DFT results

reaction Ir(acac)(CO)2* → Ir(CH3C(O)CC(CH3)O)(CO)2* + H* on Ir(111) precovered with 2.5 acac per nm², 1.61 nm² cell, acac: acetylacetonate
functional: harmonic transition-state theory on optB88-vdW//rev-vdW-DF2
remark: the same calculation in rev-vdW-DF2 missed its lab check on clean surfaces' barriers; may be too fast, as any rise to the separated fragments isn't counted
log10 k_fwd (s⁻¹) at 200 °C: 1.8
log10 k_fwd (s⁻¹) at 300 °C: 3.6
log10 k_fwd (s⁻¹) at 400 °C: 4.8
decadic logarithm of the reactive sticking coefficient at 300 °C in the absence of blocking by the layer: -2.0

the reaction cyclo[C(CH3)N(CH3)SiN(CH3)]* → SiN(C(CH3)(NCH3))(CH3)* on Ru(10-11)
functional: harmonic transition-state theory on optB88-vdW//rev-vdW-DF2
remark: the same calculation in rev-vdW-DF2 missed its lab check on barriers
log10 k_fwd (s⁻¹) at 200 °C: 11.2
log10 k_fwd (s⁻¹) at 300 °C: 11.6
log10 k_fwd (s⁻¹) at 400 °C: 11.8
log10(k_rev/s⁻¹) at 300 °C: 5.6

acac-release step BH₂OC(CH₃)(CHC(CH₃)(O))* ⟶ acac* + BH₂* at the Mo(321) surface, acac: acetylacetonate
functional: harmonic transition-state theory on r²SCAN+rVV10//rev-vdW-DF2
remark: the same calculation in rev-vdW-DF2 missed its lab check on barriers
log10 k_fwd (s⁻¹) at 200 °C: 8.0
log10 k_fwd (s⁻¹) at 300 °C: 8.9
log10 k_fwd (s⁻¹) at 400 °C: 9.5
log10 of the reverse reaction rate per site in s⁻¹ at unit coverages and 300 °C: 0.2
log10 γ at 300 °C, γ = reaction probability per gas-surface collision: 0.0

the reaction CH3CH(CH2)NC(CH2)N* → CH3C(CH2)NC(CH2)N* + H* on Ni/Si-terminated NiSi(111)
functional: harmonic transition-state theory on optB88-vdW//rev-vdW-DF2
remark: the same calculation in rev-vdW-DF2 missed its lab check on barriers; a much lower path may exist
log10 k_fwd (s⁻¹) at 200 °C: 1.1
log10 k_fwd (s⁻¹) at 300 °C: 3.3
log10 k_fwd (s⁻¹) at 400 °C: 4.9
log10 of the reverse reaction rate per site in s⁻¹ at unit coverages and 300 °C: 2.9

CHCCCH₂CHC + O → CHCCCHCHC + OH reaction with all species adsorbed on Rh(211)
functional: harmonic transition-state theory on r²SCAN+rVV10//rev-vdW-DF2
remark: the same calculation in rev-vdW-DF2 missed its lab check on barriers; the slab's lower magnetic state isn't used
log10(kf/s⁻¹) at 200 °C, per site at unit coverages: 0.8
log10(kf/s⁻¹) at 300 °C, per site at unit coverages: 2.9
log10(kf/s⁻¹) at 400 °C, per site at unit coverages: 4.4
log10 of the reverse reaction rate per site in s⁻¹ at unit coverages and 300 °C: -0.5

splitting of adsorbed MoOCl into adsorbed MoCl and one oxygen adatom on the silicon-terminated (101̄1) plane of hexagonal MoSi₂
functional: harmonic transition-state theory on optB88-vdW//rev-vdW-DF2
remark: the same calculation in rev-vdW-DF2 missed its lab check on barriers
log10 k_fwd (s⁻¹) at 200 °C: 9.3
log10 k_fwd (s⁻¹) at 300 °C: 10.0
log10 k_fwd (s⁻¹) at 400 °C: 10.5
log10 of the reverse reaction rate per site in s⁻¹ at unit coverages and 300 °C: 9.9